Computed values

Crystal	Symmetry	Case	Theory	Remark	Result	experiment
In₅Al₃Sb₈	Cm	-	vdW-DF-cx	doubtful: the gap is so narrow that the bands may be inverted	average electron effective mass 0.02 m_0	-
Sc₂Ni₂Te	P-6m2	fixed Y₂Ni₂Te cell	HSE12s	-	calculated E_gap 0.00 eV	-
Sn₂SiC	P3m1	under uniaxial strain of +1% in the [0001] direction	r2SCAN	-	average volume per atom 21.6 Å³/atom	-
Co₃PtMn₄	Im-3m	-	r²SCAN+rVV10	-	net magnetization 2.14 μB per atom	-
AgSc₂AsSe₂	I-4m2	-	PBEsol	doubtful	mean high-frequency relative permittivity 8.050; n_∞ (orientational average) 2.837	-
Ta₂Nb₄C₃	P3m1	-	SevenNet-0 (machine-learned potential)	-	shear modulus (VRH average) 64.54 GPa; Hill-averaged Young's modulus 176.8 GPa; C11 334.5 GPa; C12 159.7 GPa; C13 174.6 GPa; C33 354.8 GPa	-
In2Al2PAs3	P-4m2	+1% biaxial strain in the (110) plane	PBEsol	-	lowest q = 0 optical phonon frequency ν_opt (minus sign if imaginary) 54.79 cm-1	-
ZrSi₃C₄	R3m	-	mBEEF	-	average volume per atom 11.7 Å³/atom	-
MgTiCuZn	F-43m	at p = 5 GPa	LDA	-	calculated E_gap 0.00 eV	-
TaPt₂S₅Te	Cm	-	r²SCAN+D3(BJ)	-	formation energy -0.59 eV/atom	-
CaSn₂Sb	P4/mmm	-4.5% equibiaxial strain in (001), other strain components zero	LDA	without LO-TO splitting	ω_max(Γ) 224 cm-1	-
CsAuAlF₆	C2	-	r²SCAN+rVV10	-	average volume per atom 18.5 Å³/atom	-
TiRhPtAu	Pmmm	-	r2SCAN	-	average volume per atom 15.2 Å³/atom	-
CaNi₃Al₂	P6/mmm	-	PBEsol	-	average volume per atom 14.7 Å³/atom	-
Ag₃In₂Ge	P6/mmm	-	r2SCAN	-	near-Fermi-level density of states (DOS, window half-width ≈ 0.2 eV) 0.434 states/eV per atom	-
In₂CO	R-3m	-	HSE06	without LO-TO splitting	ω_max(Γ) 555 cm-1	-
TiRhSn	P6₃/mmc	-	HSE06	-	calculated E_gap 0.00 eV	-
InGa₂Al₂P₅	Imm2	-	LDA	-	formation energy -0.44 eV/atom	-
La₂RhSe	P4/mmm	-	MACE-MPA-0 (machine-learned potential)	-	bulk modulus K 64 GPa	-
Y2H2Se3S	Pm	-	r²SCAN+D3(BJ)	-	directionally averaged hole effective mass (harmonic mean) 0.577 m_0; Γ-point frequency of the computational cell's topmost phonon branch 2382 cm-1; mixing enthalpy with respect to Pmn21 YHSe₂ and Pmn21 YHS₂ 11.39 meV per atom	-
Al4Se3S3	P1	-	r2SCAN	-	directionally averaged hole effective mass (harmonic mean) 1.236 m_0; Γ-point frequency of the computational cell's topmost phonon branch 446.4 cm-1; mixing enthalpy with respect to Cc Al₂Se₃ and Cc Al₂S₃ 5.448 meV per atom	-
Mn3HgTe4	P1	+3% uniaxial strain along [010]	PBEsol	-	average volume per atom 30.4 Å³/atom	-
anatase HfO₂	-	under uniaxial strain of +2% in the [001] direction	PBEsol	without LO-TO splitting	ω_max(Γ) 666 cm-1	unstrained HfO2 (monoclinic, P21/c): highest zone-centre phonon = 774 cm⁻¹ (highest Raman-active mode, Raman spectroscopy)
Mn₂NiPt₉	P-3m1	-	optB86b-vdW	doubtful: it includes the strain energy of another functional's geometry	mixing enthalpy with respect to Pm-3m MnPt₃ and Pm-3m NiPt₃ 8.842 meV per atom	-
TiNbCAs	P6₃mc	-	PBEsol	without LO-TO splitting	ω_max(Γ) 609 cm-1	-
Mg₃HgSe₄	R-3m	-	PET-OMAD-S (machine-learned potential)	-	formation energy -0.93 eV/atom	-
KNaAu₂Te₂	Amm2	-	r²SCAN+D3(BJ)	without LO-TO splitting	ω_max(Γ) 194 cm-1	-
Fe₂AlSi	P4/mmm	-3.6% (100) biaxial strain	HSE06	-	near-Fermi-level density of states (DOS, window half-width ≈ 0.2 eV) 0.255 states/eV per atom; average Fermi velocity 6.346 10⁵ m/s; E_strained − E_unstrained 47.85 meV per atom; half-trace of the in-plane stress tensor (compression negative) -21.14 GPa	-
K₂ZnGeCl₆	R3	-1.5% (10-10) biaxial strain	HSE06	-	cell parameter along the c axis 21.97 Å; density ρ 2.120 g cm⁻³; ⟨d_NN⟩ 2.456 Å; shortest center-to-vertex distance in the Zn coordination polyhedron 2.190 Å; longest Zn–neighbour distance in the first coordination sphere 2.193 Å; ε_⊥ (normal to the (10-10) plane) 1.506 %	-
WNi3	I4/mmm	-	HSE06	-	formation energy 0.08 eV/atom	-
MgCd₂Se₂Te	Imm2	fixed MgZn₂Se₂Te cell	r²SCAN0	-	calculated smallest direct gap 3.325 eV	-
BeHgCdSe₃	Imm2	-	SevenNet-0 (machine-learned potential)	-	lowest q = 0 optical phonon frequency ν_opt (minus sign if imaginary) 28.03 cm-1	-